Computed values

Compound & Symmetry & Method & Bulk modulus B [GPa] \\
\hline
ordered Mg0.2Cd0.8Te & I-4m2 & PET-OMat-S (machine-learned potential) & 35 \\
GaHg2AgS4 & I-42m & PET-OMAD-S (machine-learned potential) & 63 \\
In2AuSrGe & I4mm & GGA-PBEsol & 61 \\
BiRuNb & F-43m & HSE & 175 \\
La2NSeF & C2/m & GGA-PBEsol & 63 \\
PtLaC2 & Amm2 & PET-OMat-S (machine-learned potential) & 135 \\
lithium tetraselenophosphate & P-43m & PET-OMAD-S (machine-learned potential) & 9 \\
Al6P3As2Sb & Pmm2 & PET-MAD-S 1.6 (machine-learned potential) & 70 \\
CdZn4S5 & R3m & PET-OMat-S (machine-learned potential) & 65 \\
Pd6Mg4SbAs & C2/m & SevenNet-l3i5 (machine-learned potential) & 87 \\
In2Al2AsBi3 & R3m & PET-MAD-S 1.6 (machine-learned potential) & 44 \\
Au2Ag6TeSe3 & R3 & GGA-PBEsol & 66 \\
La3CdO & Pm-3m & HSE12s & 64 \\
BaMgSiSn2 & I-4m2 & HSE & 42 \\
KTaN2 & I-42d & PET-MAD-S 1.6 (machine-learned potential) & 53 \\
Al2MgSe4 & I-4 & Hartree-Fock & 40 \\